First-principles data

Crystal; Space group; System; Theory; Remark; Result
GaB7N8; Imm2; at 1 GPa; rev-vdW-DF2; -; volume 9.5 Å³ per atom
Bi2TeI; No. 166; under biaxial strain of -3.6% in the (0001) plane, other dimensions fixed; HSE06+D3(BJ); doubtful: the step to a band edge, which was taken from another method's bands, may not hold here; computed band gap 0.32 eV